DFT results

LiNiFeO₄ (C2/c) / r2SCAN+U / bulk modulus B 127 GPa
Li3AgZn (P21/m), (10-1) surface / DFT (r2SCAN) / electron work function 2.79 eV